According to r²SCAN on HSE06 geometries, the (V_Si–C_Si) defect complex in β-silicon nitride (charge 0, spin 1, about C1 symmetry, nucleus: Si with 4 N at 1.72 to 1.74 Å, 1.72 Å from the atom with the most spin) (remark: the ground state is unsure) has an integrated spin magnetization in the atom's Voronoi volume of 0.000 electrons. According to PBEsol on HSE06 geometries, Co_Si in 4H-silicon carbide (4H polytype, charge 0, spin 1/2, on the hexagonal site of Si, about Cs symmetry, nucleus: Si with 4 C at 1.88 to 1.90 Å, 3.06 Å from the atom with the most spin, mean of 4 alike) (remark: may be spin-contaminated) has an integrated spin magnetization in the atom's Voronoi volume of 0.003 electrons. According to DD-PBE0 on HSE06 geometries, the (V_O–V_O) defect complex in ferroelectric orthorhombic hafnium oxide (charge +1, spin 1/2, on the O site with 3 Hf at a mean 2.10 Å and the O site with 4 Hf at a mean 2.18 Å, about C1 symmetry, nucleus: Hf with 5 O at 2.01 to 2.20 Å, 3.92 Å from the atom with the most spin) (remark: the electron may be partly the host's own) has an integrated spin magnetization in the atom's Voronoi volume of 0.156 electrons. According to DD-PBE0 on HSE06 geometries, Zr_i in c-silicon (charge +1, spin 3/2, about Td symmetry, nucleus: Zr with 10 Si at 2.52 to 2.81 Å, part of the defect and with the most spin) has an integrated spin magnetization in the atom's Voronoi volume of 0.786 electrons. According to r²SCAN on HSE06 geometries, the (O_i–C_Si) defect complex in α-quartz silica (charge +1, spin 1/2, about C1 symmetry, nucleus: Si with 4 O at 1.60 to 1.61 Å, 3.51 Å from the atom with the most spin) has an integrated spin magnetization in the atom's Voronoi volume of 0.000 electrons. According to DD-PBE0 on HSE06 geometries, V_Hf in tetragonal hafnium silicate in I4_1/amd, #141 (charge -1, spin 1/2, about C1 symmetry, nucleus: Hf with 8 O at 2.09 to 2.28 Å, 4.23 Å from the atom with the most spin) (remark: this charge is never the stable one) has an integrated spin magnetization in the atom's Voronoi volume of 0.000 electrons. According to PBEsol on HSE06 geometries, Cu_Ti in anatase titanium dioxide (charge +1, spin 2, about Cs symmetry, nucleus: Cu with 6 O at 1.94 to 2.04 Å, part of the defect and with the most spin) (remark: a lower, rearranged state exists) has an integrated spin magnetization in the atom's Voronoi volume of 0.938 electrons.